Computed values

HSE06-D3(BJ)//r2SCAN+rVV10 with a ωB97M-V cluster correction run on hydroxylated α-cristobalite SiO2(101) (4.9 OH/nm², single silanols), etch step (*O)3Hf(OH) + HF(g) + H2O(g) → (*O)3HfF + H2O(g) + H2O(g) (HF replacing OH, with H2O as the proton's relay; Hf in place of the reacting Si atom), cell area 1.63 nm² (remark: not checked against measurements; a lower adsorbed state, with the proton already passed, may exist) finished: co-adsorption energy of both molecules before reaction (negative if bound) = -1.68 eV
RPBE//r2SCAN+rVV10 run on β-Si3N4(0001) surface with 6.0 NH2/nm² and 6.0 NH/nm², reaction N-MoCl4* + NH3 + NH3 → N-MoCl3(NH2)* + NH3·HCl (co-reactant's ligand exchange; following N-H* + MoCl5 → N-MoCl4* + HCl; the grafted Mo is bonded to one N of the surface; one surface proton has also moved), 1.50 nm² supercell (remark: not checked against measurements) finished: co-adsorption energy of both molecules before reaction (negative if bound) = -0.46 eV, reaction energy (from the separated reactants to the adsorbed products, before desorption) = 0.01 eV
ωB97M-V//r2SCAN+rVV10 run on (2×1)-reconstructed Si(100) carrying one H on every dimer atom, etch step (*Ge)(*Si)(*SiH)SiF + HF(g) + H2O(g) → (*Si)(*SiH)SiF2 + *GeH + H2O(g) (HF breaking the Si-Ge back bond, with H2O as the proton's relay; Ge in place of one of the site's Si neighbours), 1.18 nm² supercell (remark: not checked against measurements) finished: co-adsorption energy of both molecules before reaction (negative if bound) = -0.86 eV, reaction energy (from the separated reactants to the separated products) = -0.70 eV, reaction energy (from the separated reactants to the adsorbed products, before desorption) = -1.08 eV, desorption energy of the gaseous product = 0.38 eV
rev-vdW-DF2//r2SCAN+rVV10 run on hydroxylated tetragonal SrTiO3(001), SrO-ended, with 3.3 OH that bridge two Sr and 3.3 lattice OH per nm², etch step *Sr + *OH + HF(g) + H2O(g) → *Sr-F + H2O(g) + H2O(g) (HF turning OH into H2O, with H2O as the proton's relay, with its F going to Sr), 1.21 nm² supercell (remark: not checked against measurements; the surface is metastable, as it has a lower form) finished: co-adsorption energy of both molecules before reaction (negative if bound) = -1.49 eV, reaction energy (from the separated reactants to the separated products) = -0.75 eV, reaction energy (from the separated reactants to the adsorbed products, before desorption) = -2.23 eV, desorption energy of both gaseous products = 1.48 eV
HSE06-D3(BJ)//r2SCAN+rVV10 run on Si0.5Ge0.5(100)-(2×1), with one H on each dimer atom, etch step (*Si)SiF3 + HF(g) + H2O(g) → *SiH + H2O(g) + SiF4(g) (HF breaking the last Si-Si back bond, with H2O as the proton's relay; once the site has reacted with 2 HF), at the Si that starts bonded to F at 1.58, F at 1.59, F at 1.59 and Si at 2.33 Å, whose 2.33 Å bond breaks, 1.22 nm² cell (remark: not checked against measurements; one random arrangement of the alloy) finished: co-adsorption energy of both molecules before reaction (negative if bound) = -0.70 eV
rev-vdW-DF2//r2SCAN+rVV10 run on fluorinated anatase TiO2(101), with 5.2 terminal F and 5.2 bridging F per nm², etch step *TiF2 + *O + HF(g) + HF(g) → *TiF2-F + *O-H + HF(g) (HF splitting its H-F bond over TiF2 and O, with a second HF as the proton's relay), cell area 1.16 nm² (remark: not checked against measurements) finished: co-adsorption energy of both molecules before reaction (negative if bound) = -0.58 eV, reaction energy (from the separated reactants to the separated products) = 0.55 eV, reaction energy (from the separated reactants to the adsorbed products, before desorption) = 0.26 eV, desorption energy of the gaseous product = 0.29 eV
rev-vdW-DF2//r2SCAN+rVV10 run on (0001)-oriented AlN whose top aluminum layer is 75% NH2-capped and 25% NH3-capped, etch step *Al + *NH2 + HF(g) + HF(g) → *Al-F + HF(g) + NH3(g) (HF turning NH2 into NH3, with a second HF as the proton's relay), cell area 1.00 nm² (remark: not checked against measurements; the polar slab has an unscreened field) finished: co-adsorption energy of both molecules before reaction (negative if bound) = -0.52 eV, reaction energy (from the separated reactants to the separated products) = -1.66 eV, reaction energy (from the separated reactants to the adsorbed products, before desorption) = -0.42 eV
RPBE//r2SCAN+rVV10 run on fluorinated monoclinic HfO2(001), with 7.6 bridging F per nm², etch step *HfF2 + *O + HF(g) + H2O(g) → *HfF2-F + *O-H + H2O(g) (HF splitting its H-F bond over HfF2 and O, with H2O as the proton's relay), 1.06 nm² supercell (remark: not checked against measurements; the surface is metastable, as it has a lower form) finished: co-adsorption energy of both molecules before reaction (negative if bound) = -1.08 eV, reaction energy (from the separated reactants to the separated products) = -0.99 eV, reaction energy (from the separated reactants to the adsorbed products, before desorption) = -1.34 eV, desorption energy of the gaseous product = 0.35 eV
rev-vdW-DF2//r2SCAN+rVV10 run on amorphous Si2N2O with 1.7 NH2, 3.4 OH and 3.4 NH per nm², etch step (*NH)2(*O)SiF + HF(g) + H2O(g) → (*NH)(*O)SiF2 + *NH2 + H2O(g) (HF breaking the Si-N back bond, with H2O as the proton's relay), at the Si that starts bonded to F at 1.59, O at 1.64, N at 1.69 and N at 1.71 Å, whose 1.71 Å bond breaks, 1.18 nm² cell (remark: not checked against measurements; one patch of a glass that a learned potential made; one site of one small amorphous model; the surface is metastable, as it has a lower form) finished: co-adsorption energy of both molecules before reaction (negative if bound) = -1.13 eV
ωB97M-V//r2SCAN+rVV10 with a CCSD(T) cluster correction run on 4H-SiC(0001), with one OH on each top Si atom, etch step (*C)3Si(OH) + HF(g) + HF(g) → (*C)3SiF + HF(g) + H2O(g) (HF replacing OH, with a second HF as the proton's relay), 0.98 nm² cell (remark: not checked against measurements; on the hexagonally stacked one of this polytype's two terraces) finished: co-adsorption energy of both molecules before reaction (negative if bound) = -0.93 eV, reaction energy (from the separated reactants to the separated products) = -0.13 eV, reaction energy (from the separated reactants to the adsorbed products, before desorption) = -1.04 eV, desorption energy of both gaseous products = 0.91 eV
rev-vdW-DF2//r2SCAN+rVV10 run on H/Ge(100)-(2×1) with H-Ge-Ge-H dimers, etch step (*Ge)2(*GeH)GeF + HF(g) + NH3(g) → (*Ge)(*GeH)GeF2 + *GeH + NH3(g) (HF breaking the Ge-Ge back bond, with NH3 as the proton's relay), cell area 1.28 nm² (remark: not checked against measurements) finished: co-adsorption energy of both molecules before reaction (negative if bound) = -1.19 eV, reaction energy (from the separated reactants to the separated products) = 0.09 eV, reaction energy (from the separated reactants to the adsorbed products, before desorption) = -0.23 eV, desorption energy of the gaseous product = 0.31 eV